{"formula": "a-Al₂O₃ with a surface OH coverage of 7.2 per nm²", "case": "reaction HBpin → B(pin)* + H* (HBpin = pinacolborane), 1.11 nm² supercell", "xc": "rev-vdW-DF2//r²SCAN+rVV10", "remark": "r2SCAN+rVV10 missed its lab check on barriers; one patch of a glass that a learned potential made; the slab has a lower form", "transition-state energy (relative to the separated reactants) [eV]": -0.33}
{"formula": "the reaction CH3NH2* → CH2NH2* + H* on Ru(0001)", "xc": "optB88-vdW//rev-vdW-DF2", "remark": "the same calculation in rev-vdW-DF2 missed its lab check", "activation barrier from the adsorbed reactant [eV]": 0.82, "energy of the transition state relative to the gas-phase reactant [eV]": -0.56}
{"formula": "β-gallium oxide", "sg": "C2/m", "case": "Nᵢ, charge 0, spin 1/2, about C1 symmetry, nucleus: Ga with 1 N at 1.94 Å and 5 O at 1.95 to 2.15 Å, 1.94 Å from the atom with the most spin", "xc": "DD-PBE0 on HSE06 geometries", "remark": "the isotropic part lacks core polarization", "isotropic ⁶⁹Ga hyperfine coupling a [MHz]": -111, "axial ⁶⁹Ga hyperfine coupling b (A∥ = a + 2b) [MHz]": 2.08}
{"formula": "t-Hf₀.₅Zr₀.₅O₂:Y (P42/nmc) with 6.25% Y on the cation sublattice and 1.56% charge-compensating V_O on the O sublattice", "case": "epitaxially strained to the (001) plane of the polar phase at +1% biaxial strain, in its own lowest-energy orientation, single Hf₁₅Zr₁₅Y₂O₆₃ SQS", "xc": "DFT (PBEsol)", "remark": "not checked against measurements; the tetragonal cell is distorted, and is tetragonal only on average", "calculated band gap (counting any defect levels) [eV]": 4.03}
{"formula": "rutile TiO₂ with 1 Mg_Ti and 1 V_O per 8-f.u. cell", "case": "lowest-energy configuration found, (001) film under +2% biaxial strain, space group Cm", "xc": "DD-PBE0 on r²SCAN+rVV10 geometries", "remark": "not checked against measurements", "calculated band gap [eV]": 3.76}
{"formula": "the CsCl-type RuSi(110) / 3.3 O atoms per nm² / CsCl-type RuSi(110) junction", "case": "listed from the bottom up, close-packed rows parallel", "xc": "DFT (r2SCAN)", "remark": "this method missed its lab check; an idealized interface; the parted faces rebuild; a lower structure may exist", "work of separation (at the weakest cut) [J/m²]": 3.38}
{"formula": "the gas-phase dissociative electron attachment e⁻ + Li(OAc) → Li⁻ + OAc", "xc": "ωB97M-V//ωB97X-D3(BJ)", "remark": "not checked against measurements", "thermochemical threshold energy at 0 K [eV]": 4.80}
{"formula": "Ge(001) surface with a 2×1 surface unit cell and H termination", "case": "reaction Si2H6(g) + H* → SiH3* + SiH4(g) (exchange with a surface group; the two bonds swap partners) at a surface Ge atom, 2.56 nm² surface cell", "xc": "r²SCAN+rVV10", "zero-point correction to the activation barrier (from the adsorbed state) [eV]": -0.05, "zero-point correction to the transition-state energy (relative to the separated reactants) [eV]": -0.01, "zero-point correction to the adsorption energy before reaction [eV]": 0.04, "zero-point correction to the reaction energy (from the separated reactants to the separated products) [eV]": 0.00}
{"formula": "amorphous 5:1:3 indium-gallium-zinc oxide", "case": "In atom (bonded to 5 O; to 6 O without the defect; 3.48 Å from the defect) at interstitial H (charge -1; as H on metal; nearest metals In at 1.8 Å, Zn at 1.9 Å, In at 2.3 Å, Ga at 2.5 Å and Zn at 3.4 Å)", "xc": "DFT (r2SCAN)", "remark": "such values missed their lab check, which had only other elements; a learned potential made the glass; usually not the lowest form at this charge", "quadrupole coupling C_Q of ¹¹⁵In [MHz]": 160, "field-gradient asymmetry η": 0.41}
{"formula": "bare Ru(0001) versus methylated amorphous SiO2 (a model of SiOCH), with 2.8 Si-CH3 and 1.4 OH per nm²", "case": "initial uptake of bis(ethylcyclopentadienyl)ruthenium after the inhibitor trimethylamine (100 Pa; a layer with a one-molecule gap in each cell wherever it stays), precursor at 10 Pa", "xc": "transition-state theory on rev-vdW-DF2//r²SCAN+rVV10 (no better than guessing on published processes)", "remark": "this method missed its lab check on sticking probabilities; first steps on ideal surfaces, not a film's selectivity; one patch of a glass that a learned potential made; the limits are for a further step that takes 1 s or no time; the slab may have a lower form; this approach missed its lab check on selectivity; uptake on Ru(0001) may be too high; uptake on SiOCH may be too high", "lower limit of log10 of the uptake rate on Ru(0001) over that on SiOCH (150 °C)": 19.0, "upper limit of log10 of the uptake rate on Ru(0001) over that on SiOCH (150 °C)": 22.0}
{"formula": "free-standing (10-10) film of 2 cation layers cut from hexagonal (P-3m1) La2O3", "case": "indices based on a 3.9 × 3.9 × 6.1 Å unit cell, bare surfaces", "xc": "HSE06 on r²SCAN+rVV10 geometries", "remark": "not checked against measurements; it may have no barrier to the lower form; only metastable", "surface energy (mean of both faces) [J/m2]": 1.24, "energy relative to the bulk hexagonal (P-3m1) phase [meV per cation]": 920.5, "magnitude of the difference between its faces' vacuum levels [eV]": 0.00}
{"formula": "the gas-phase silylation Zn(C2H5)2 + Si2H6 → Zn(C2H5)(SiH3) + SiH3CH2CH3", "xc": "transition-state theory with Eckart tunneling on PW6B95-D3(BJ)//ωB97X-D3(BJ)", "remark": "not checked against measurements", "log10 of the rate constant in cm³ molecule⁻¹ s⁻¹ (100 °C, high-pressure limit)": -33.2, "log10 of the rate constant in cm³ molecule⁻¹ s⁻¹ (200 °C, high-pressure limit)": -29.3, "log10 of the rate constant in cm³ molecule⁻¹ s⁻¹ (300 °C, high-pressure limit)": -26.8, "log10 of the rate constant in cm³ molecule⁻¹ s⁻¹ (400 °C, high-pressure limit)": -25.0}
{"formula": "free-standing monolayer 1H-WSe2 with one Se vacancy in the upper face", "case": "in a periodic sheet of 80 atoms", "xc": "r²SCAN+rVV10", "net spin moment [μB]": 0.00, "radius of the widest straight channel through the sheet (to the nuclei) [Å]": 1.82, "largest displacement of an atom as the defect relaxes [Å]": 0.20}
{"formula": "AlMe3 adsorbed on α-cristobalite SiO2(101) with 4.9 NH2 per nm²", "case": "molecular adsorption, coverage 0.61 nm⁻²", "xc": "RPA+rSE@PBEsol//r²SCAN+rVV10", "remark": "not checked against measurements; counts from the monomer, though the vapour can be largely dimers; the surface is metastable, as it has a lower form", "adsorption energy (negative if bound) [eV]": -1.47}
{"formula": "amorphous In-Ga-O with In:Ga = 1:1", "case": "O atom (neighbours Ga at 1.83 Å (which has 4 O), Ga at 1.87 Å (4 O), In at 2.09 Å (5 O)), no defects, quench #3", "xc": "HSE06 ΔSCF on r²SCAN geometries", "remark": "not checked against measurements; a learned potential made the glass", "core-level O 1s binding-energy shift (relative to its element's mean in the defect-free film) [eV]": 0.42}
{"formula": "dissociation of gaseous ZrO(OH)₂⁺ into Zr(OH)₂ and O⁺", "xc": "ωB97M-V//ωB97X-D3(BJ)", "remark": "not checked against measurements; a ground state's spin is unsure", "dissociation energy at 0 K [eV]": 11.96}
{"formula": "H loss from SiHCl₃* to give SiCl₃* and H* on the Si-terminated (210) facet of HfSi (axis convention b < c < a)", "xc": "r²SCAN+rVV10//rev-vdW-DF2", "remark": "the same calculation in rev-vdW-DF2 missed its lab check; it probably has a faster way to split", "activation barrier from the adsorbed reactant [eV]": 0.02, "energy of the transition state relative to the gas-phase reactant [eV]": -1.70}
{"formula": "a-In-Ga-Zn-O (In:Ga:Zn = 3:2:1) containing an H_i defect", "case": "174-atom cell, configuration 1", "xc": "r²SCAN + transition-state theory", "remark": "a learned potential made the glass; the activation energy is too high, to judge by measurements", "activation energy of the defect's diffusivity (charge +1, 100 to 400 °C) [eV]": 1.19, "log10 of the diffusivity's Arrhenius prefactor in cm²/s (charge +1, 100 to 400 °C)": -1.1}
{"formula": "MoOCl₄* → MoCl₄* + O* on Mo(321)", "xc": "RPBE//rev-vdW-DF2", "remark": "it probably has a faster way to split; only an estimate, as no saddle converged; further bonds break past the saddle", "activation barrier from the adsorbed reactant [eV]": 0.18, "energy of the transition state relative to the gas-phase reactant [eV]": -4.47}
{"formula": "HfZrO4", "sg": "Pc", "case": "F on O's site next to N on O's site, polar orthorhombic phase, Hf and Zr in alternate (001) planes, charge -2, on the O site with 2 Zr at 2.04 to 2.16 Å and 1 Hf at 2.13 Å and the O site with 2 Hf at 2.12 to 2.24 Å and 2 Zr at 2.15 to 2.26 Å, atom: F with 2 Zr at 2.23 to 2.28 Å, 1 Hf at 2.24 Å, 6 O at 2.49 to 2.83 Å and 1 N at 2.83 Å, part of the defect", "xc": "HSE06 ΔSCF on r²SCAN geometries", "remark": "such values missed their lab check, which had only other elements", "core-level F 1s binding-energy shift (relative to F on O's site at charge +1) [eV]": -0.62}
{"formula": "gas-phase reaction BEtCl2 → BCl2 + Et", "xc": "a collision-limit estimate on ωB97M(2)//PBE0-D3(BJ)", "remark": "not checked against measurements", "log10 of an upper bound on the high-pressure rate constant in s⁻¹ (200 °C)": -28.4, "log10 of an upper bound on the high-pressure rate constant in s⁻¹ (300 °C)": -20.0, "log10 of an upper bound on the high-pressure rate constant in s⁻¹ (400 °C)": -14.2}
{"formula": "the gas-phase reaction CH3CH2OH + Si(OCH3)(OSiH3)3 → CH3OH + Si(OSiH3)3(OCH2CH3)", "case": "second reactant: a molecular model of a methoxy group; surface modeled: silica", "xc": "transition-state theory with Eckart tunneling on r²SCAN-D4//ωB97X-D3(BJ)", "remark": "not checked against measurements", "log10 of the rate constant in cm³ molecule⁻¹ s⁻¹ (100 °C, high-pressure limit)": -26.6, "log10 of the rate constant in cm³ molecule⁻¹ s⁻¹ (200 °C, high-pressure limit)": -24.6, "log10 of the rate constant in cm³ molecule⁻¹ s⁻¹ (300 °C, high-pressure limit)": -23.2, "log10 of the rate constant in cm³ molecule⁻¹ s⁻¹ (400 °C, high-pressure limit)": -22.2}
{"formula": "gaseous GeHF", "case": "name: fluorogermylene", "xc": "ωB97X-D3(BJ)", "harmonic wavenumber (mode 1 of 3 in ascending order) [cm-1]": 670, "harmonic wavenumber (mode 2 of 3 in ascending order) [cm-1]": 780, "harmonic wavenumber (mode 3 of 3 in ascending order) [cm-1]": 1921}
{"formula": "reaction Co(acac)* → Co(CH3C(O)CHC(CH2)O)* + H* on Si-terminated CoSi2(111)", "case": "acac: acetylacetonate", "xc": "harmonic transition-state theory on optB88-vdW//rev-vdW-DF2", "remark": "the same calculation in rev-vdW-DF2 missed its lab check on barriers", "log10 of the forward rate constant in s⁻¹ (200 °C)": 2.7, "log10 of the forward rate constant in s⁻¹ (300 °C)": 4.4, "log10 of the forward rate constant in s⁻¹ (400 °C)": 5.7, "log10 of the backward rate constant in s⁻¹ (300 °C, per site at unit coverages)": 2.2}